Simulation summary

Task: estimate the PBEsol on HSE06 geometries result for a nearest-neighbor Cu_{Zn}–Vac_{O} pair in ZnO (zinc monoxide) (charge +2, spin 1/2, about Cs symmetry, nucleus: Zn with 4 O at 1.95 to 1.97 Å, 3.33 Å from the atom with the most spin, mean of 2 alike) (remark: the isotropic part lacks core polarization).
Answer: isotropic ⁶⁷Zn hyperfine coupling a -1.81 MHz and axial ⁶⁷Zn hyperfine coupling b (A∥ = a + 2b) 0.48 MHz

Task: estimate the DD-PBE0 on HSE06 geometries result for Zn on Ga's site next to Zn on Ga's site in InGaZnO4 (P2/m) (Ga and Zn ordered in rows, charge 0, spin 1, about C2h symmetry, nucleus: Zn with 5 O at 1.96 to 2.20 Å, 2.04 Å from the atom with the most spin, mean of 4 alike) (remark: the isotropic part lacks core polarization).
Answer: isotropic ⁶⁷Zn hyperfine coupling a -6.75 MHz and axial ⁶⁷Zn hyperfine coupling b (A∥ = a + 2b) -0.35 MHz